DFT results

Within optB88-vdW//rev-vdW-DF2, SiH2I2 adsorbed on Co/Si-terminated CoSi(100) precovered with 4.3 PF3 per nm² (1.17 nm² cell) (remark: the same calculation in rev-vdW-DF2 missed its lab check on clean surfaces; an adsorbate has partly split; an adsorbed state may be short-lived; it may split as it lands; it binds differently on the clean surface) is found to have a shift in adsorption energy vs. the clean surface (positive if weaker) of 1.33 eV.
SiHCl3 on NbSi2(10-12) with Si termination and an Br precoverage of 6.5 per nm² (A = 1.53 nm²) was studied in optB88-vdW//rev-vdW-DF2 (remark: the same calculation in rev-vdW-DF2 missed its lab check on clean surfaces; the surface itself rearranges; an adsorbed state may be short-lived), where its shift in adsorption energy vs. the clean surface (positive if weaker) equals 0.05 eV.
Within rev-vdW-DF2, the H2O adsorbate on Ir(211) with an existing adlayer of 1.6 C5H4Me per nm² (A = 1.82 nm²) (remark: this method missed its lab check on clean surfaces; the clean surface's cell may differ in width) is found to have a shift in adsorption energy vs. the clean surface (positive if weaker) of 0.08 eV.
Mo(CH2CHCH2)Cp(CO)2 adsorbed on Mo(321) precovered with 10.8 NH per nm² (A = 1.67 nm²) was studied in optB88-vdW//rev-vdW-DF2 (remark: the same calculation in rev-vdW-DF2 missed its lab check on clean surfaces; an adsorbed state may be short-lived; it may split as it lands; an adsorbate's ring lies on the surface, and has nearly left its metal; it binds differently on the clean surface), where its shift in adsorption energy vs. the clean surface (positive if weaker) equals 4.32 eV.
Within optB88-vdW//rev-vdW-DF2, SiH3N(CH3)2 on the Ni/Si-terminated (111) surface of NiSi at an initial CO coverage of 8.6 nm⁻² (A = 1.16 nm²) (remark: the same calculation in rev-vdW-DF2 missed its lab check on clean surfaces; the surface itself rearranges; an adsorbed state may be short-lived; it may split as it lands; it binds differently on the clean surface) is found to have a shift in adsorption energy vs. the clean surface (positive if weaker) of 0.60 eV.
Within optB88-vdW//rev-vdW-DF2, atomic H adsorbed on Al-terminated θ-CuAl2(001) precovered with 1.1 iPr-amd per nm² (1.83 nm² cell, iPr-amd: N,N'-diisopropylacetamidinate) (remark: the same calculation in rev-vdW-DF2 missed its lab check on clean surfaces; the clean surface's cell may differ in width) is found to have a shift in adsorption energy vs. the clean surface (positive if weaker) of -0.11 eV.
Within rev-vdW-DF2, MoO2Br on Si-terminated Mo3Si(110) with 17.7 preadsorbed Si atoms per nm² (A = 1.35 nm²) (remark: this method missed its lab check on clean surfaces; the surface itself rearranges; the search may have missed a lower arrangement of the layer; the clean surface was searched harder than the layer) is found to have a shift in adsorption energy vs. the clean surface (positive if weaker) of 0.63 eV.
the CH3O adsorbate on Ru(0001) with an existing adlayer of 1.9 C5H4Me per nm² (A = 1.59 nm²) was studied in r2SCAN+rVV10//rev-vdW-DF2 (remark: the same calculation in rev-vdW-DF2 missed its lab check on clean surfaces; the clean surface's cell may differ in width), where its shift in adsorption energy vs. the clean surface (positive if weaker) equals 0.11 eV.